- (0001)-cut slab of B4 (wurtzite, P63mc) AlN with 7 cationic layers and vacuum on both sides, 2×2 cell, 3 OH⁻ on the positive face and 3 H⁺ on the negative face, 1 Sc substituting Al per 33 Å² cell, dopants in the outermost cation layer of the negative face: one-shot HSE06 on r2SCAN+rVV10 orbitals and geometries (remark: the same calculation in r2SCAN+rVV10 missed its lab check) Sc segregation energy relative to the central layer of the film, negative for favorable segregation 0.089 eV per Sc
- free-standing (100) slab of polar orthorhombic (Pca21) Hf0.5Zr0.5O2 with 6 cation layers, polar axis c, Hf and Zr in alternating planes, 1×2 cell, bare, doped with 2 Sc for Hf and 1 O vacancy per 51 Å² cell, dopants in the second cation layer at the face with the lower vacuum level before doping: one-shot HSE06 on r2SCAN+rVV10 orbitals and geometries (remark: the same calculation in r2SCAN+rVV10 missed its lab check; the doped film is only metastable; the doped film is only metastable with the dopants in the middle; includes a rearrangement of a face with the dopants in the middle) Sc segregation energy relative to the central layer of the film, negative for favorable segregation -0.098 eV per Sc